Simulation summary

α-cristobalite SiO₂(101) surface with 4.9 single silanol groups per nm², band of the Hf-N stretch of N bonded to two C and Hf (mixed with the skeletal bend at N bonded to two C and Hf; symmetric N-C stretch of CH3 bonded to N; one mode per cell) at the reacting site before the step O-Hf(C5H5)(NMe2)(OH)* + H2O → O-Hf(C5H5)(OH)2* + HNMe2 (earlier: HfCp(NMe2)3 binds at O-H and loses NMe2 as HNMe2, then H2O replaces the grafted group's NMe2 with OH, releasing HNMe2), 1.6 nm² supercell by rev-vdW-DF2 (remark: not checked against measurements) → IR intensity per cell with the field normal to the surface 3.1 km/mol